DFT results

Compound & Symmetry & Case & Functional & Remark & Result \\
\hline
Rb2ZnI4 & P21/m & electrons & HSE06 with spin–orbit coupling & - & Seebeck coefficient at 600 K (doping 1e+18 per cm³) -486 μV/K; Seebeck coefficient at 600 K (doping 1e+19 per cm³) -294 μV/K; Seebeck coefficient at 600 K (doping 1e+20 per cm³) -140 μV/K; Seebeck coefficient at 600 K (doping 1e+21 per cm³) -31 μV/K \\
RhSnS & P21/c & holes & r2SCAN with spin–orbit coupling & The undoped crystal's own electrons and holes change the coefficient by 10 μV/K or more up to 10¹⁸ per cm³ at 300 K, up to 10¹⁹ at 600 K and up to 10²⁰ at 900 K, and the second set's often at heavier doping and lower temperature too. Those values hang on the gap, and on giving electrons and holes the same relaxation time. r2SCAN usually makes a gap too narrow. HSE06 gives these bands a gap of 0.53 eV & Seebeck coefficient at 600 K (doping 1e+18 per cm³) 200 μV/K; Seebeck coefficient at 600 K (doping 1e+19 per cm³) 244 μV/K; Seebeck coefficient at 600 K (doping 1e+20 per cm³) 225 μV/K; Seebeck coefficient at 600 K (doping 1e+21 per cm³) 77 μV/K \\
BaCa6V4O17 & R-3m & electrons & r2SCAN with spin–orbit coupling & The electrons are so heavy that they may hop rather than move in bands, which the calculation assumes & Seebeck coefficient at 600 K (doping 1e+18 per cm³) -846 μV/K; Seebeck coefficient at 600 K (doping 1e+19 per cm³) -647 μV/K; Seebeck coefficient at 600 K (doping 1e+20 per cm³) -448 μV/K; Seebeck coefficient at 600 K (doping 1e+21 per cm³) -247 μV/K \\
tetragonal BiOBr & P4/nmm & holes & HSE06 with spin–orbit coupling & - & Seebeck coefficient at 600 K (doping 1e+18 per cm³) 764 μV/K; Seebeck coefficient at 600 K (doping 1e+19 per cm³) 566 μV/K; Seebeck coefficient at 600 K (doping 1e+20 per cm³) 369 μV/K; Seebeck coefficient at 600 K (doping 1e+21 per cm³) 186 μV/K \\
rhombohedral KPd$_2$O$_3$ & R$\bar{3}$m, rhombohedral & holes & r2SCAN with spin–orbit coupling & The undoped crystal's own electrons and holes change the coefficient by 10 μV/K or more up to 10¹⁹ per cm³ at 600 K and up to 10²⁰ at 900 K, and the second set's often at heavier doping and lower temperature too. Those values hang on the gap, and on giving electrons and holes the same relaxation time. r2SCAN usually makes a gap too narrow. HSE06 gives these bands a gap of 1.71 eV & Seebeck coefficient at 600 K (doping 1e+18 per cm³) 213 μV/K; Seebeck coefficient at 600 K (doping 1e+19 per cm³) 374 μV/K; Seebeck coefficient at 600 K (doping 1e+20 per cm³) 285 μV/K; Seebeck coefficient at 600 K (doping 1e+21 per cm³) 127 μV/K \\
CuGePS & R3m & holes & HSE06 with spin–orbit coupling & - & Seebeck coefficient at 600 K (doping 1e+18 per cm³) 540 μV/K; Seebeck coefficient at 600 K (doping 1e+19 per cm³) 398 μV/K; Seebeck coefficient at 600 K (doping 1e+20 per cm³) 209 μV/K; Seebeck coefficient at 600 K (doping 1e+21 per cm³) 70 μV/K \\
monoclinic BaAgInSe$_3$ & P2$_1$/m, monoclinic & conduction-band electrons & HSE06 with spin–orbit coupling & - & Seebeck coefficient at 600 K (doping 1e+18 per cm³) -373 μV/K; Seebeck coefficient at 600 K (doping 1e+19 per cm³) -190 μV/K; Seebeck coefficient at 600 K (doping 1e+20 per cm³) -90 μV/K \\
SrLa2S2F4 & I4/mmm & holes & HSE06 with spin–orbit coupling & - & Seebeck coefficient at 600 K (doping 1e+18 per cm³) 626 μV/K; Seebeck coefficient at 600 K (doping 1e+19 per cm³) 428 μV/K; Seebeck coefficient at 600 K (doping 1e+20 per cm³) 239 μV/K; Seebeck coefficient at 600 K (doping 1e+21 per cm³) 93 μV/K \\
orthorhombic SrBr$_2$·H$_2$O & Pnma, orthorhombic & holes & r2SCAN with spin–orbit coupling & - & Seebeck coefficient at 600 K (doping 1e+18 per cm³) 660 μV/K; Seebeck coefficient at 600 K (doping 1e+19 per cm³) 462 μV/K; Seebeck coefficient at 600 K (doping 1e+20 per cm³) 270 μV/K; Seebeck coefficient at 600 K (doping 1e+21 per cm³) 112 μV/K \\
α-ZnP$_2$O$_6$ & - & holes & HSE06 with spin–orbit coupling & - & Seebeck coefficient at 600 K (doping 1e+18 per cm³) 843 μV/K; Seebeck coefficient at 600 K (doping 1e+19 per cm³) 645 μV/K; Seebeck coefficient at 600 K (doping 1e+20 per cm³) 447 μV/K; Seebeck coefficient at 600 K (doping 1e+21 per cm³) 251 μV/K \\
rhombohedral Ag$_3$Bi$_3$TiS$_8$ & R$\bar{3}$m, rhombohedral & conduction-band electrons & HSE06 with spin–orbit coupling & - & Seebeck coefficient at 600 K (doping 1e+18 per cm³) -664 μV/K; Seebeck coefficient at 600 K (doping 1e+19 per cm³) -470 μV/K; Seebeck coefficient at 600 K (doping 1e+20 per cm³) -289 μV/K; Seebeck coefficient at 600 K (doping 1e+21 per cm³) -149 μV/K \\
Pt5GaP & P4/mmm & electrons & HSE06 with spin–orbit coupling & - & Seebeck coefficient at 600 K (doping 1e+18 per cm³) 2 μV/K; Seebeck coefficient at 600 K (doping 1e+19 per cm³) 2 μV/K; Seebeck coefficient at 600 K (doping 1e+20 per cm³) 1 μV/K; Seebeck coefficient at 600 K (doping 1e+21 per cm³) -8 μV/K \\
orthorhombic NaCa$_4$(BO$_3$)$_3$ & Ama2, orthorhombic & conduction-band electrons & HSE06 with spin–orbit coupling & - & Seebeck coefficient at 600 K (doping 1e+18 per cm³) -509 μV/K; Seebeck coefficient at 600 K (doping 1e+19 per cm³) -313 μV/K; Seebeck coefficient at 600 K (doping 1e+20 per cm³) -136 μV/K \\
tetragonal ordered BaZr$_{0.75}$Ti$_{0.25}$O$_3$ & I4mm, tetragonal & conduction-band electrons & HSE06 with spin–orbit coupling & - & Seebeck coefficient at 600 K (doping 1e+18 per cm³) -663 μV/K; Seebeck coefficient at 600 K (doping 1e+19 per cm³) -466 μV/K; Seebeck coefficient at 600 K (doping 1e+20 per cm³) -276 μV/K; Seebeck coefficient at 600 K (doping 1e+21 per cm³) -115 μV/K \\
orthorhombic InSiP$_3$ & Pnma, orthorhombic & conduction-band electrons & r2SCAN with spin–orbit coupling & The undoped crystal's own electrons and holes change the coefficient by 10 μV/K or more up to 10¹⁸ per cm³ at 300 K, up to 10¹⁹ at 600 K and up to 10²⁰ at 900 K, and the second set's often at heavier doping and lower temperature too. Those values hang on the gap, and on giving electrons and holes the same relaxation time. r2SCAN usually makes a gap too narrow. HSE06 gives these bands a gap of 0.50 eV & Seebeck coefficient at 600 K (doping 1e+18 per cm³) -60 μV/K; Seebeck coefficient at 600 K (doping 1e+19 per cm³) -175 μV/K; Seebeck coefficient at 600 K (doping 1e+20 per cm³) -198 μV/K; Seebeck coefficient at 600 K (doping 1e+21 per cm³) -77 μV/K \\
monoclinic SrZrSiO$_5$ & C2/c, monoclinic & conduction-band electrons & r2SCAN with spin–orbit coupling & - & Seebeck coefficient at 600 K (doping 1e+18 per cm³) -653 μV/K; Seebeck coefficient at 600 K (doping 1e+19 per cm³) -455 μV/K; Seebeck coefficient at 600 K (doping 1e+20 per cm³) -265 μV/K; Seebeck coefficient at 600 K (doping 1e+21 per cm³) -113 μV/K \\
tetragonal LaMgSn$_2$ & I$\bar{4}$2m, tetragonal & holes & r2SCAN with spin–orbit coupling & The undoped crystal's own electrons and holes change the coefficient by 10 μV/K or more up to 10²¹ per cm³ at 300 K, up to 10²¹ at 600 K and up to 10²¹ at 900 K, and the second set's often at heavier doping and lower temperature too. Those values hang on the overlap, and on giving electrons and holes the same relaxation time. r2SCAN can close a real gap. HSE06 gives these bands no gap & Seebeck coefficient at 600 K (doping 1e+18 per cm³) 9 μV/K; Seebeck coefficient at 600 K (doping 1e+19 per cm³) 9 μV/K; Seebeck coefficient at 600 K (doping 1e+20 per cm³) 11 μV/K; Seebeck coefficient at 600 K (doping 1e+21 per cm³) 25 μV/K \\
tetragonal Ba$_8$As$_5$F & I$\bar{4}$, tetragonal & holes & HSE06 with spin–orbit coupling & - & Seebeck coefficient at 600 K (doping 1e+18 per cm³) 607 μV/K; Seebeck coefficient at 600 K (doping 1e+19 per cm³) 410 μV/K; Seebeck coefficient at 600 K (doping 1e+20 per cm³) 222 μV/K; Seebeck coefficient at 600 K (doping 1e+21 per cm³) 77 μV/K \\
Ba2GeTe2Se2 & P21/m & holes & HSE06 with spin–orbit coupling & - & Seebeck coefficient at 600 K (doping 1e+18 per cm³) 512 μV/K; Seebeck coefficient at 600 K (doping 1e+19 per cm³) 317 μV/K; Seebeck coefficient at 600 K (doping 1e+20 per cm³) 144 μV/K; Seebeck coefficient at 600 K (doping 1e+21 per cm³) 41 μV/K \\
Zr3SiO8 & I-42m & electrons & r2SCAN with spin–orbit coupling & - & Seebeck coefficient at 600 K (doping 1e+18 per cm³) -795 μV/K; Seebeck coefficient at 600 K (doping 1e+19 per cm³) -597 μV/K; Seebeck coefficient at 600 K (doping 1e+20 per cm³) -400 μV/K; Seebeck coefficient at 600 K (doping 1e+21 per cm³) -211 μV/K \\
rhombohedral ordered ZnSe$_{0.8}$S$_{0.2}$ & R3m, rhombohedral & holes & r2SCAN with spin–orbit coupling & - & Seebeck coefficient at 600 K (doping 1e+18 per cm³) 564 μV/K; Seebeck coefficient at 600 K (doping 1e+19 per cm³) 369 μV/K; Seebeck coefficient at 600 K (doping 1e+20 per cm³) 194 μV/K; Seebeck coefficient at 600 K (doping 1e+21 per cm³) 88 μV/K \\
monoclinic In$_2$Te$_2$S & C2/m, monoclinic & conduction-band electrons & HSE06 with spin–orbit coupling & - & Seebeck coefficient at 600 K (doping 1e+18 per cm³) -560 μV/K; Seebeck coefficient at 600 K (doping 1e+19 per cm³) -364 μV/K; Seebeck coefficient at 600 K (doping 1e+20 per cm³) -189 μV/K; Seebeck coefficient at 600 K (doping 1e+21 per cm³) -74 μV/K \\
TlCl2 & I41/a & electrons & HSE06 with spin–orbit coupling & - & Seebeck coefficient at 600 K (doping 1e+18 per cm³) -705 μV/K; Seebeck coefficient at 600 K (doping 1e+19 per cm³) -507 μV/K; Seebeck coefficient at 600 K (doping 1e+20 per cm³) -309 μV/K; Seebeck coefficient at 600 K (doping 1e+21 per cm³) -116 μV/K \\
monoclinic Ca$_3$Ga$_2$N$_4$ & C2/c, monoclinic & conduction-band electrons & r2SCAN with spin–orbit coupling & - & Seebeck coefficient at 600 K (doping 1e+18 per cm³) -424 μV/K; Seebeck coefficient at 600 K (doping 1e+19 per cm³) -233 μV/K; Seebeck coefficient at 600 K (doping 1e+20 per cm³) -93 μV/K \\
tetragonal Ba$_2$Ca$_2$As$_2$O & I4/mmm, tetragonal & conduction-band electrons & r2SCAN with spin–orbit coupling & The undoped crystal's own electrons and holes change the coefficient by 10 μV/K or more up to 10¹⁸ per cm³ at 900 K, and the second set's often at heavier doping and lower temperature too. Those values hang on the gap, and on giving electrons and holes the same relaxation time. r2SCAN usually makes a gap too narrow. HSE06 gives these bands a gap of 0.97 eV & Seebeck coefficient at 600 K (doping 1e+18 per cm³) -446 μV/K; Seebeck coefficient at 600 K (doping 1e+19 per cm³) -254 μV/K; Seebeck coefficient at 600 K (doping 1e+20 per cm³) -100 μV/K \\
antiperovskite Mg3AsN & Pm-3m & holes & r2SCAN with spin–orbit coupling & - & Seebeck coefficient at 600 K (doping 1e+18 per cm³) 571 μV/K; Seebeck coefficient at 600 K (doping 1e+19 per cm³) 374 μV/K; Seebeck coefficient at 600 K (doping 1e+20 per cm³) 195 μV/K; Seebeck coefficient at 600 K (doping 1e+21 per cm³) 86 μV/K \\
wolframite-type MgMoO4 & P2/c & holes & HSE06 with spin–orbit coupling & - & Seebeck coefficient at 600 K (doping 1e+18 per cm³) 812 μV/K; Seebeck coefficient at 600 K (doping 1e+19 per cm³) 613 μV/K; Seebeck coefficient at 600 K (doping 1e+20 per cm³) 415 μV/K; Seebeck coefficient at 600 K (doping 1e+21 per cm³) 220 μV/K \\
rhombohedral SrGa$_2$P$_2$ & R$\bar{3}$m, rhombohedral & conduction-band electrons & HSE06 with spin–orbit coupling & - & Seebeck coefficient at 600 K (doping 1e+18 per cm³) -574 μV/K; Seebeck coefficient at 600 K (doping 1e+19 per cm³) -414 μV/K; Seebeck coefficient at 600 K (doping 1e+20 per cm³) -223 μV/K; Seebeck coefficient at 600 K (doping 1e+21 per cm³) -75 μV/K \\
triclinic Li$_4$As$_2$O$_7$ & P$\bar{1}$, triclinic & holes & r2SCAN with spin–orbit coupling & The holes are so heavy that they may hop rather than move in bands, which the calculation assumes & Seebeck coefficient at 600 K (doping 1e+18 per cm³) 781 μV/K; Seebeck coefficient at 600 K (doping 1e+19 per cm³) 583 μV/K; Seebeck coefficient at 600 K (doping 1e+20 per cm³) 384 μV/K; Seebeck coefficient at 600 K (doping 1e+21 per cm³) 186 μV/K \\
monoclinic CuAlTe$_2$ & Pm, monoclinic & holes & r2SCAN with spin–orbit coupling & The undoped crystal's own electrons and holes change the coefficient by 10 μV/K or more up to 10¹⁸ per cm³ at 900 K, and the second set's often at heavier doping and lower temperature too. Those values hang on the gap, and on giving electrons and holes the same relaxation time. r2SCAN usually makes a gap too narrow. HSE06 gives these bands a gap of 1.30 eV & Seebeck coefficient at 600 K (doping 1e+18 per cm³) 538 μV/K; Seebeck coefficient at 600 K (doping 1e+19 per cm³) 344 μV/K; Seebeck coefficient at 600 K (doping 1e+20 per cm³) 182 μV/K; Seebeck coefficient at 600 K (doping 1e+21 per cm³) 87 μV/K \\
cubic Li$_4$Be$_3$(PO$_4$)$_3$Cl & P$\bar{4}$3n, cubic & conduction-band electrons & HSE06 with spin–orbit coupling & - & Seebeck coefficient at 600 K (doping 1e+18 per cm³) -508 μV/K; Seebeck coefficient at 600 K (doping 1e+19 per cm³) -312 μV/K; Seebeck coefficient at 600 K (doping 1e+20 per cm³) -136 μV/K \\
monoclinic Bi$_2$Mo$_3$O$_{12}$ & P2$_1$/c, monoclinic & holes & HSE06 & - & Seebeck coefficient at 600 K (doping 1e+18 per cm³) 686 μV/K; Seebeck coefficient at 600 K (doping 1e+19 per cm³) 488 μV/K; Seebeck coefficient at 600 K (doping 1e+20 per cm³) 292 μV/K; Seebeck coefficient at 600 K (doping 1e+21 per cm³) 110 μV/K \\